Calculated properties

| compound | symmetry | method | remark | surface energy γ [J/m2] |
|---|---|---|---|---|
| (001)-oriented tetragonal ordered Cd0.5Zn0.5Se surface | #115 | r2SCAN+rVV10 | - | 0.19 |
| (112)-oriented tetragonal Cu2Si2Th surface | #139 | r2SCAN+rVV10 | - | 1.74 |
| (331)-oriented cubic BaNaPt surface | #216 | DFT (PBE) | - | 0.36 |
| (311)-oriented cubic BiNbRu surface | #216 | r2SCAN+rVV10 | may be polar | 2.00 |